Calculated properties

formula	symmetry	system	method	calculated Eg [eV]	measured
ZrSnO4	I-4m2, No. 119	(100) face, 5.9 Å thin film	HISS+SOC	4.98	-
Ba4PdAu3	Pmm2, No. 25	-	PBEsol	0.00	-
In5N3As2	R-3m, No. 166	(11-20) face, 3.5 Å thin film	HSE12s	1.06	-
TaWS3Se	Cm, No. 8	sheet, 3-layer slab	HSE06+D3(BJ)	0.00	-
CoNiCu3Al5	P4mm, No. 99	-	r2SCAN	0.00	-
HfZr2Ag	-	(110) film, thickness ≈ 9 Å, Ti substituted for the outermost Zr	HISS	0.00	-
MnAl2	Fddd, No. 70	-	PBEsol+DMFT	0.00	-
Cs2BaCdHgS4	Cm	-	MGGAC	2.31	-
Ir5RhAl6	Cmmm, No. 65	(010) face, 19.0 Å thin film	HSE06	0.00	-
Nb10SeO3	Amm2, No. 38	-	HSE06+D3(BJ)	0.00	-
Ti6Cd2P	P-62m, No. 189	-	r2SCAN+rVV10	0.00	-
TaPt	Pmma	-	HSEsol	0.00	TaPt (phase not stated): band gap 0 eV (a metal, no gap)
Cs2CuAuI6	I4/mmm, No. 139	-	PBEsol	0.63	-
Nb2CN	P-6m2, No. 187	-	HSE06	0.00	-
CsCaMnCl6	C2, No. 5	(100) face, 13.8 Å thin film	HSE12	2.36	-
Zr2N	I41/amd	(001) surface, 9.5 Å film	r2SCAN	0.00	-
Zr2Ni4GaSb	P-3m1, No. 164	(10-10) face, 10.7 Å thin film	HSE03+SOC	0.00	-
Ni8Sb	I4/mmm, No. 139	(001) face, 3.6 Å thin film	MVS	0.00	-
Ga8Te5Se3	Pm, No. 6	-	PBEsol0	1.73	-
Sc3MnC3	Cmcm, No. 63	(001) face, 9.3 Å thin film	HSE06	0.00	-
BaAg2Bi2	P4/nmm, No. 129	-	PBEsol	0.00	-
Y3AsS2	Immm	(100) surface, 5.9 Å film	HSEsol	0.00	-
TaRu2In	P4/mmm, No. 123	(110) face, 4.5 Å thin film	PBEsol	0.00	-
Co11Pb3Si2	P4/mmm	-	HSE06	0.00	-